We ran DFT-r2SCAN on an O atom (neighbours Ga at 1.84 Å (which has 4 O), Zn at 1.99 Å (4 O), Zn at 2.07 Å (5 O), Zn at 2.31 Å (5 O); 2.62 Å from the defect) at interstitial H (charge 0; as H on metal; nearest metals Zn at 1.7 Å, Ga at 2.1 Å, Ga at 2.6 Å, In at 2.9 Å and In at 3.3 Å) in a-InGaZnO4 cooled at a rate of 3 × 10¹² K/s (remark: a learned potential made the glass; the structure isn't a minimum in HSE06; this form is never the stable one in HSE06) and found that its ¹⁷O isotropic hfcc is -26.7 MHz, its ¹⁷O hyperfine tensor eigenvalue closest to zero is -10.1 MHz, its principal ¹⁷O HFCC (middle in magnitude) is -10.5 MHz and its ¹⁷O hyperfine principal value (largest in magnitude) is -59.5 MHz.